Calculated properties

* amorphous In-Ga-Zn oxide (In:Ga:Zn = 3:2:1), H atom (of a hydroxyl; nearest O at 1.019 and 1.57 Å; its O has Ga at 1.96 Å (which has 5 O), Ga at 1.98 Å (3 O), In at 2.42 Å (5 O)) at interstitial H (charge -1; as a hydroxyl; nearest metals Ga at 2.3 Å, In at 2.5 Å, Ga at 2.5 Å, In at 2.6 Å and In at 2.9 Å): HSE06 on r2SCAN geometries (remark: such values missed their lab check, which had only other elements; a learned potential made the glass; metals trap two of the electrons, and in HSE06 such forms are almost never as stable as charge +1; includes a lasting rearrangement of the glass) ²H QCC (C_Q) 0.148 MHz, quadrupolar asymmetry 0.10